OFR2 predicts that P_B in tetragonal magnesium boron nitride (Mg₃BN₃) (P4/mmm, tetragonal) (1/8 substitution) (remark: doubtful: it includes the strain energy of another functional's geometry) has a substitution energy of 1.8 eV. WC predicts that tetragonal Mg₅Cu₄Zn (P4/mmm, tetragonal) (remark: doubtful: it includes the strain energy of another functional's geometry) has a formation energy of -0.1 eV/atom. rev-vdW-DF2 gives hexagonal Y₃PtIn₃Sn₂(101̄0) (P6̄2m, hexagonal) (19.5 Å thick film) (remark: doubtful: it includes the strain energy of another functional's geometry) a surface energy of 0.8 J/m2. DFT-r2SCAN predicts that Zn_Mg⁰ in orthorhombic Ca₅MgZn₂ (Fmmm, orthorhombic) (32-atom host supercell) has a density of states within about 0.4 eV of the Fermi level of 0.892 states/eV per atom.